DFT results

Q: What does DFT (LDA) give for triclinic Nb3Rh7 (space group P-1)?
A: The density of electronic states g(E) within roughly 0.4 eV on either side of the Fermi level is 0.693 states/eV per atom.

Task: estimate the HISS result for O_i (q = 0) in trigonal V6Ge2P (space group P31m) (cell size N_atoms = 27).
Answer: density of electronic states g(E) within roughly 0.4 eV on either side of the Fermi level 0.465 states/eV per atom

Task: estimate the r²SCAN+SOC result for In_Mg in cubic MgTi3C (space group Pm-3m) (1-in-8 replacement).
Answer: density of electronic states g(E) within roughly 0.4 eV on either side of the Fermi level 0.582 states/eV per atom

Q: What does OFR2 give for rhombohedral MgIrZn2O6 (space group R3)?
A: The density of electronic states g(E) within roughly 0.4 eV on either side of the Fermi level is 0.545 states/eV per atom.